First-principles data

1. Sr3W2O9 in C2/c: r2SCANh net magnetic moment μ 0.00 Bohr magnetons per atom